Simulation summary

- Al<sub>2</sub>GaN<sub>3</sub> (010) (space group Imm2), d<sub>slab</sub> = 18.7 Å: BLYP (remark: doubtful: it includes the strain energy of another functional's geometry) surface energy 2.08 J/m2
- Ga<sub>5</sub>AlP<sub>6</sub> (010) (space group Cm), d<sub>slab</sub> = 5.8 Å: PBEsol (remark: doubtful: it includes the strain energy of another functional's geometry) surface energy 0.94 J/m2
- Al<sub>2</sub>NP (11-20) (space group P3m1), d<sub>slab</sub> = 8.7 Å: MACE-MPA-0 (machine-learned potential) surface energy 0.59 J/m2
- Ga2PAs (space group Pmn21), (100) surface, 5.9 Å film: PBE surface energy 0.68 J/m2
- ZnMnO<sub>2</sub> (11-20) (space group P-6m2), d<sub>slab</sub> = 7.1 Å: PBEsol (remark: not the ground state) surface energy 0.87 J/m2
- ordered PdTe<sub>0.5</sub>S<sub>1.5</sub> (001) (space group P2<sub>1</sub>), d<sub>slab</sub> = 6.2 Å: r2SCAN (remark: doubtful: it includes the strain energy of another functional's geometry) surface energy 0.00 J/m2
- Rh<sub>2</sub>FeSb (100) (space group I4/mmm), d<sub>slab</sub> = 6.1 Å: MACE-MPA-0 (machine-learned potential) surface energy 1.46 J/m2
- CsCl-type RbI (space group Pm-3m), (110) surface, 9.2 Å film: PBEsol surface energy 0.14 J/m2
- Cu<sub>2</sub>Au (11-20) (space group P-3m1), d<sub>slab</sub> = 5.4 Å: PET-OMat-S (machine-learned potential) surface energy 1.19 J/m2
- ZnSe (110), d<sub>slab</sub> = 11.8 Å: PET-OMat-S (machine-learned potential) surface energy 0.31 J/m2 [expt.: surface energy 0.6 J/m² ((110) face, fracture energy, fracture experiments)]
- omega-phase Zr (0001), d<sub>slab</sub> = 5.2 Å: PBE (remark: doubtful: it includes the strain energy of another functional's geometry) surface energy 2.11 J/m2 [expt.: Zr (α (hcp), P63/mmc): mean surface energy 1.9 J/m²]
- PdPtMgCa<sub>2</sub> (100) (space group Imm2), d<sub>slab</sub> = 8.7 Å: SevenNet-l3i5 (machine-learned potential) surface energy 0.71 J/m2
- SnAuLi (11-20) (space group P6<sub>3</sub>/mmc), d<sub>slab</sub> = 9.5 Å: SevenNet-l3i5 (machine-learned potential) surface energy 0.43 J/m2
- MnPdNiAl (space group P4mm), (110) surface, 6.3 Å film: PET-OMat-S (machine-learned potential) surface energy 1.42 J/m2
- RuNi (110) (space group P4/mmm), d<sub>slab</sub> = 9.0 Å: r2SCAN+rVV10 (remark: doubtful: it includes the strain energy of another functional's geometry) surface energy 3.14 J/m2
- Co<sub>2</sub>PBr (11-20) (space group P-6m2), d<sub>slab</sub> = 4.9 Å: PBEsol (remark: doubtful: it includes the strain energy of another functional's geometry) surface energy 1.20 J/m2